First-principles data

According to r2SCAN+rVV10, supported Mn_4 cluster on bare β-phase Si3N4(0001) (lowest flat-lying form) (remark: its magnetic state differs between methods; the surface is metastable, as it has a lower form; the flat form isn't level) has a shortest Mn-Mn internuclear distance in the cluster of 2.73 Å, a d_min(N_surf) of 1.94 Å, a Q_Bader of the cluster of 2.98 e, a net Hirshfeld spin moment of the cluster of 9.4 Bohr magnetons and an adhesion energy of the cluster to the support, without cluster relaxation energy (positive = attractive) of 13.32 eV.